First-principles data

Q: What does optB88-vdW//rev-vdW-DF2 give for (CH3)2NNH2 on CH2CHCHCH2-precovered Ru(0001) (2.0 CH2CHCHCH2/nm²) (A = 1.02 nm²) (remark: the same calculation in rev-vdW-DF2 missed its lab check on clean surfaces)?
A: The adsorption energy (negative if bound) is -1.30 eV and the change in adsorption energy from the clean surface (positive if weaker) is 0.50 eV.